Computed values

compound; symmetry; method; result
Sm₄HoN₅; I4; r2SCAN shifted to the HSE06 gap; "ordinary index n_o at 589 nm (E ⊥ c) 2.81; real part of the refractive index for E ∥ c at 589 nm 2.85"
KCeCdBr₆; P3̄1c; r2SCAN+U shifted to the HSE06 gap; "ordinary index n_o at 589 nm (E ⊥ c) 1.73; real part of the refractive index for E ∥ c at 589 nm 1.70"
K₄CdAsP; R3m; r2SCAN+rVV10 shifted to the HSE06 gap; "ordinary index n_o at 589 nm (E ⊥ c) 2.49; real part of the refractive index for E ∥ c at 589 nm 3.48"
Sr₂ZnBiN; P2₁/m; r2SCAN+rVV10 shifted to the HSE06 gap; "index of refraction at 589 nm for light polarized 7° from the c-axis 3.38; refractive index at 589 nm for light polarized along b 4.03; refractive index at 589 nm nearly normal to the bc plane 3.98"